* MgVPO₆ [Cm, no. 8]: r2SCAN average volume per atom 11.8 A^3/atom
* LiAg₂ [P2/m, no. 10]: LDA average volume per atom 15.0 A^3/atom
* SnGe [P63mc]: MACE-MPA-0 (machine-learned potential) average volume per atom 28.6 A^3/atom
* Cu₂SiO₄ [I4₁/amd, no. 141]: PBEsol average volume per atom 10.5 A^3/atom